DFT results

Formula & Symmetry & Theory & Result \\
\hline
InAlS2 & I-4m2 & rev-vdW-DF2 & volume 23 Å^3/atom \\
WMnB & Pnma & DFT-r2SCAN & volume 11 Å^3/atom \\
Cu2FeF6 & P2_1/c & DFT-HSE06 & maximum magnetic moment on an individual atom 3.45 μ_B; net magnetization 0.00 T; lowest energy among non-FM spin configurations, referenced to FM -17 meV per magnetic atom \\
Ru2InSb5 & Pnma & r2SCAN+rVV10 & total magnetic moment per atom 0.0 μB per atom \\